Task: estimate the ωB97X-D3(BJ) result for the gas-phase oxidative addition Ir(MeCp) + Cl2 → Ir(MeCp)Cl2.
Answer: Hirshfeld stockholder charge of the first reactant's iridium atom 0.03 e, d(Cl–Cl) of the reacting bond in the second reactant 1.98 angstrom, Cl-Cl Mayer bond order (reacting bond, second reactant) 1.10 and net atomic charge of the reacting Cl in reactant 2 by Hirshfeld partitioning 0 e

Task: estimate the ωB97X-D3(BJ) result for the vapor-phase conversion of IrH(PF3)3 into IrH2(CH3O)(PF3)3 via CH3OH oxidative addition.
Answer: Hirshfeld stockholder charge of the first reactant's iridium atom -0.23 e, length of the reacting O–H bond in the second reactant 0.96 angstrom, Mayer bond order of the reacting O-H bond in the second reactant 0.98 and q(O) (Hirshfeld, second reactant) -0.26 e

Q: What does ωB97X-D3(BJ) give for the vapor-phase conversion of IrCl(CO)2 into IrHClI(CO)2 via HI oxidative addition?
A: The Hirshfeld stockholder charge of the first reactant's iridium atom is 0.11 e, the length of the reacting I–H bond in the second reactant is 1.61 angstrom, the Mayer bond order of the reacting I-H bond in the second reactant is 0.99 and the q(I) (Hirshfeld, second reactant) is -0.06 e.

Q: What does ωB97X-D3(BJ) give for the gas-phase oxidative addition IrCp + HI → IrHCpI?
A: The Hirshfeld stockholder charge of the first reactant's iridium atom is 0.05 e, the length of the reacting I–H bond in the second reactant is 1.61 angstrom, the Mayer bond order of the reacting I-H bond in the second reactant is 0.99 and the q(I) (Hirshfeld, second reactant) is -0.06 e.